Computed values

AsB4Mo10P [#97], under uniaxial strain of -1% in the [100] direction
functional: DFT (r2SCAN)
density of states within about 0.4 eV of the Fermi energy: 0.626 states/eV per atom
energy difference ΔE with respect to the unstrained lattice: 1.299 meV per atom
applied uniaxial stress (σ > 0 for tension): -3.354 GPa

Al8Ta2W [#12], under uniaxial strain of -3% in the [001] direction
functional: DFT (PBEsol)
density of states within about 0.4 eV of the Fermi energy: 0.397 states/eV per atom
energy difference ΔE with respect to the unstrained lattice: 7.637 meV per atom
applied uniaxial stress (σ > 0 for tension): -5.320 GPa

Ni4O8Zn [#166]
functional: WC
density of states within about 0.4 eV of the Fermi energy: 0.446 states/eV per atom
spin polarization near EF: 16.54 %
highest spin magnetic moment among all atomic sites: 1.396 Bohr magnetons

Pb3Nb2HfO9 [P-3m1]
functional: GAM
density of states within about 0.4 eV of the Fermi energy: 0.358 states/eV per atom

simple hexagonal Si [P6/mmm], started as Cmcm
functional: HSE12
density of states within about 0.4 eV of the Fermi energy: 0.300 states/eV per atom
ΔE (vs. P6/mmm phase): 0.00 meV per atom

Ni6Pd2Sn3Sb [Pmm2]
functional: DFT (PBEsol)
density of states within about 0.4 eV of the Fermi energy: 0.650 states/eV per atom

Co10NbTi [#149], under an applied pressure of 1.5 GPa
functional: DFT (PBEsol)
density of states within about 0.4 eV of the Fermi energy: 1.274 states/eV per atom
spin polarization near EF: -32.19 %
highest spin magnetic moment among all atomic sites: 1.240 Bohr magnetons

Ga2Al4N3As3 [Cm], -2% uniaxial strain along [010]
functional: DFT (r2SCAN)
density of states within about 0.4 eV of the Fermi energy: 0.079 states/eV per atom
energy difference ΔE with respect to the unstrained lattice: 2.948 meV per atom
applied uniaxial stress (σ > 0 for tension): -3.112 GPa